First-principles data

The reaction Si-OH + HF → Si-F + H2O of one molecule with one Si-OH bond in a-SiO$_{2}$ (1 OH per 6 Si, Si$_{36}$O$_{75}$H$_{6}$ supercell) (at one 1.61 Å bond picked as typical, with the attacked Si bonded to 4 O, and the leaving O to 1 H and 1 Si at an angle of 124° to the bond) was studied in r²SCAN+rVV10 (remark: the glass is a bond-switching model), where its ZPE correction to the energy of the unreacted molecule next to the bond (relative to the free gas and bare glass) equals 0.08 eV and its zero-point vibrational energy correction to ΔE$_{rxn}$ (from the separated molecule and glass, by-product taken out to the gas phase) equals 0.01 eV. Within transition-state theory on RPBE with r²SCAN+rVV10's prefactor, an isolated Mo adatom on Cu(111) with 25% Au in the top layer (remark: not checked against measurements; the saddle is unconfirmed; the added element's arrangement is assumed; only a scale, as the barrier is under 3 kT) is found to have a rate constant k$_{hop}$(400 °C) per path, easiest direction of 1.1e+11 s⁻¹. Within r²SCAN on r²SCAN+rVV10 geometries, a T-phase (P42/nmc) HfO$_{2}$ (112) film with 8 layers of metal ions and vacuum on both sides (indexed on a 3.6 × 3.6 × 5.2 Å cell, with 1 × (O replaced by NH) on each face per 36 Å² cell) (remark: not checked against measurements) is found to have a polymorph energy of the bulk from which the slab was cut, measured from the monoclinic (P21/c) bulk of 147.5 meV per cation. Within r²SCAN+rVV10, a Si atom (bonded to 2 H and 2 I) of intact adsorbed SiH2I2 on bare (111)-oriented iridium surface (coverage 0.98 per nm²) (remark: at best metastable, as a reacted form is lower) is found to have a shortest Si–H bond of 1.48 angstrom, a longest Si–H bond length of 1.49 angstrom, an interatomic distance between bonded Si and I atoms of 2.48 angstrom and a vertical distance above the highest heavy atom of the adsorbate-free surface of 3.5 angstrom. cubic Li$_{2}$CdGe (space group Fm-3m, cubic) (r2SCAN structure) was studied in LAK (remark: the lattice has imaginary phonons at 295 K in one or more functionals), where its ballistic conductance per unit area across the (001) plane equals 0.546 ×10¹⁵ S/m², its ballistic conductance per unit area across the (110) plane equals 0.599 ×10¹⁵ S/m² and its ballistic conductance per unit area across the (111) plane equals 0.602 ×10¹⁵ S/m². Within r²SCAN+rVV10, a shorted capacitor of wurtzite AlN (0001) between Cu(001) electrodes (8 cation planes thick, fcc Cu strained to fit the film, abrupt single-domain model, planes counted from the interface that the polarization points away from) (remark: not checked against measurements; the electrode is strained by up to 6.4%) is found to have a cation ⟨q$_{Bader}$⟩ in cation layer 1 of 2.41 e, a cation ⟨q$_{Bader}$⟩ in cation layer 2 of 2.41 e, a cation ⟨q$_{Bader}$⟩ in cation layer 3 of 2.41 e, a cation ⟨q$_{Bader}$⟩ in cation layer 4 of 2.41 e, a cation ⟨q$_{Bader}$⟩ in cation layer 5 of 2.41 e and a cation ⟨q$_{Bader}$⟩ in cation layer 6 of 2.41 e. the gas-phase dissociative electron attachment e⁻ + C2F5COF → CF3CFCFO⁻ + F (parent molecule: pentafluoropropionyl fluoride) was studied in B2GP-PLYP-D3(BJ)//ωB97X-D3(BJ) (remark: not checked against measurements), where its minimum energy thermochemically required for the reaction at 0 K equals 1.48 eV. An H atom (neighbours Zn at 1.66 Å (which has 4 O), In at 2.22 Å (5 O); nearest O at 2.16 and 2.45 Å) with the most spin in its sphere at interstitial H (charge 0; as H on metal; nearest metals Zn at 1.7 Å, In at 2.2 Å, Zn at 2.3 Å, In at 2.6 Å and Zn at 2.9 Å) in amorphous In-Zn oxide (In:Zn = 1:1) was studied in r²SCAN (remark: a learned potential made the glass; the structure isn't a minimum in HSE06; this form is never the stable one in HSE06), where its l = 0 component of the spin population in the atom's PAW augmentation sphere equals 0.172 electrons. Within transition-state theory on rev-vdW-DF2//r²SCAN+rVV10, the reaction O-H* + Ru(tmm)(CO)3 → O-Ru(CO)3(tmm·H)* (Ru(tmm)(CO)3 = tricarbonyl(trimethylenemethane)ruthenium) on a-SiO$_{2}$ (4.1 OH/nm²) (1.45 nm² cell, gas at 10 Pa) (remark: this method missed its lab check on sticking probabilities; one patch of a glass that a learned potential made; the reference surface relaxed to a lower form; the slab has a lower form) is found to have an Arrhenius activation energy E$_{a}$ with the adsorbed state as initial state, T = 250 °C of 0.85 eV, a log10 of the surface reaction rate constant relative to the adsorbed state, k in s⁻¹, T = 250 °C of 3.8, a log10(k$_{rev}$/s⁻¹) at 250 °C of 2.4 and a log10 of forward reaction events per site per second at 250 °C, disregarding the reverse reaction of -3.7. Within HSE06 ΔSCF on r²SCAN+rVV10 geometries, a Ge atom (in Cl3Ge; bonded to 3 Cl, and to Ge of the surface) of reacted GeCl4 (split into Cl3Ge (on Ge) and Cl (on Si)) on H/Si$_{0.5}$Ge$_{0.5}$(100)-(2×1) with two H per dimer, one on each atom (coverage 0.82 per nm²) (remark: not checked against measurements; one random arrangement of the alloy; a 3p hole stands in for the 3d one; other products may be lower) is found to have a ΔBE(Ge 3d5/2) vs. gas-phase GeCl$_{4}$ (reference Ge bonded to 4 Cl) of -3.50 eV. Within r²SCAN, an In atom (bonded to 6 O; to 5 O without the defect; 2.59 Å from the defect) at interstitial H (charge -1; as a hydroxyl; nearest metals Ga at 2.5 Å, In at 2.6 Å, In at 2.9 Å, Ga at 3.0 Å and In at 3.1 Å) in amorphous In-Ga-O with In:Ga = 3:1 (remark: not checked against measurements; a learned potential made the glass; metals trap two of the electrons, and in HSE06 such forms are almost never as stable as charge +1; without the cell's charged background, about 0.2 eV higher per unit of positive charge; with the core hole its sign may differ) is found to have an In 1s BE shift (initial state only) vs. mean In BE of the defect-free film of -0.30 eV and an In 1s binding energy shift in the initial-state approximation, relative to the same atom without the defect of -0.14 eV. the ReO$_{2}$Br⁺ + O + 2e⁻ channel in electron ionization of gaseous ReO$_{3}$Br was studied in ωB97M-V//ωB97X-D3(BJ) (remark: not checked against measurements), where its minimum energy thermochemically required for the reaction at 0 K equals 15.45 eV.